A neutral native carbon interstitial (C_i) in MoSi3C4 (P3m1, no. 156) (32-atom supercell) was studied in PBE, where its mean density of states in a window of roughly ±0.4 eV centred on EF equals 0.244 states/eV per atom.